Computed values

Calculations on Ni3Ir2Pt2 (space group R-3m) with r²SCAN yield a bulk modulus B of 252 GPa.
With r²SCAN, we obtain for Al3GeSe2 (space group P31m) a computed electronic band gap of 0.00 eV.
With r²SCAN+rVV10, we obtain for the (010) surface of Te2SO7 (space group Pmn21) an ionization potential (IP) of 8.56 eV.
With r²SCAN, we obtain for rhombohedral Co7Si4Ti4 (space group R3m, no. 160) a bulk modulus B of 209 GPa.
With r²SCAN+rVV10, we obtain for orthorhombic Ag2CaCd10 (space group Fmmm, no. 69) a magnetic moment per atom of 0.00 Bohr magnetons per atom.
With r²SCAN, we obtain for tetragonal As16Ru15Sr8 (space group P-4m2, no. 115) a bulk modulus B of 80 GPa.
Calculations on tetragonal ordered Hf0.75Ti0.25SiO4 (space group P-4m2, no. 115) with HSE yield a computed SOC-corrected band gap of 4.17 eV.
Calculations on rhombohedral B2HfNiO6 (space group R-3, no. 148) with r²SCANh yield an E_f of -2.75 eV atom⁻¹.
With vdW-DF3-opt2, we obtain for hexagonal Ga3Mo2S7 (space group P-6, no. 174) a magnetic moment per atom of 0.00 Bohr magnetons per atom.
With r²SCAN, we obtain for orthorhombic Co9Fe5NiSi5 (space group Imm2, no. 44) an atomic volume of 11.0 Å³/atom.
With r²SCAN0, we obtain for tetragonal F3NY2 (space group I-42d, no. 122) an atomic volume of 13.5 Å³/atom.
With r²SCAN+rVV10, we obtain for the tetragonal Cd14SnTe16(001) surface (space group P-42m, no. 111) a surface energy γ of 0.46 J m⁻².
With r²SCAN, we obtain for orthorhombic Cs3O4V (space group Pnma, no. 62) a modulus of rigidity of 12 GPa and an E of 32 GPa.
Calculations on monoclinic AcH2N2Na (space group Cm, no. 8) with DD-r²SCANH with spin-orbit coupling yield a computed electronic band gap of 3.81 eV.
With r²SCAN+rVV10, we obtain for the alpha-AgS2Sb(110) surface (space group C2/c, no. 15) a surface energy γ of 0.47 J m⁻².
Calculations on the (10-14) surface of CaTaN2 (space group R-3m) (sites: 2) with RPA, on RPBE's structures yield a CO adsorption energy E_ads calculated within the random-phase approximation (RPA) of -0.43 eV.
Calculations on the (112) surface of SmAlO3 (space group Pnma) (against: SiC) with r²SCAN (remark: about 0.5 eV less on a face of like energy; 4f levels left out) yield a semilocal IP of 7.24 eV and an EA (semi-local DFT) of 1.91 eV.
With r²SCAN, we obtain for Mg2Ti2C (space group P-3m1) an atomic volume of 16.6 Å³/atom.
With r²SCAN+rVV10, we obtain for tetragonal NbNiPt2 (space group I4/mmm, no. 139) a bulk modulus B of 272 GPa.
Calculations on monoclinic NaO10Ti5 (space group P2/m, no. 10) with r²SCAN yield a bulk modulus B of 138 GPa.
With r²SCAN+rVV10, we obtain for monoclinic BLaO3 (space group C2/c, no. 15) a ρ_calc of 5.25 g cm⁻³, an energy relative to competing phases of 36 meV atom⁻¹ and a crystal binding energy relative to isolated atoms of 7.14 eV atom⁻¹. When BLaO3 (high-temperature monoclinic, P21/m) is measured, the density is 5.12 g/cm³ (X-ray density).
With HSE, we obtain for triclinic GeO5Rb4 (space group P-1, no. 2) a magnetic moment per atom of 0.00 Bohr magnetons per atom.
With GW (G₀W₀@r²SCAN), we obtain for monoclinic F2HfO11P2Ta2 (space group P21, no. 4) (start: r²SCAN) a computed electronic band gap of 5.14 eV.
Calculations on triclinic Mg8Mo16O55Te (space group P1, no. 1) with HSEsol yield a magnetic moment per atom of 0.00 Bohr magnetons per atom.